With PET-MAD-S 1.6 (machine-learned potential), we obtain for cubic Li8 Po3 Te1 (space group Pm-3m) a bulk modulus of 25 GPa.
With PET-OMat-S+D3(BJ) (machine-learned potential), we obtain for tetragonal Al2 Mg1 Se4 (space group I-42m) a bulk modulus of 41 GPa.
Calculations on tetragonal As1 Ca2 Mg1 N1 (space group P4/mmm) with SevenNet-0 (machine-learned potential) yield a bulk modulus of 72 GPa.
Calculations on trigonal Au1 La1 Sb2 Zn1 (space group P3m1) with PET-OMat-S (machine-learned potential) yield a bulk modulus of 50 GPa.